First-principles data

## CaPtSe6 (#2)
r²SCAN results
E_form: -0.55 eV/atom

## K2Na2GeO4 (#12)
SCAN results
electron effective mass m*: 0.36 m₀

## Hf2CrN (Immm)
LDA results
magnetic moment per atom: 0.00 μB per atom

## HfSnS4 (P3m1), +0.75% biaxial strain in the (0001) plane
GW (G0W0 from HSE06) results
calculated Eg: 2.34 eV

## MgSc2InN (#123)
PBEsol results
vL (polycrystal): 6.609 km s⁻¹
transverse sound velocity vt of the polycrystalline aggregate: 4.082 km s⁻¹
θD from elastic constants: 522.5 K

## MgCdHgS3 (#44)
LDA results
remark: doubtful: the cell isn't fully relaxed
calculated Eg: 0.87 eV

## Heusler GdPd2In, (001) biaxial strain, ε∥ = +2%, ε⊥ = 0
PBEsol+U+SOC results
magnetic moment per atom: 1.80 μB per atom

## ordered Sr0.5Ca0.5TiO3 (#146)
r²SCAN results
E_form: -3.37 eV/atom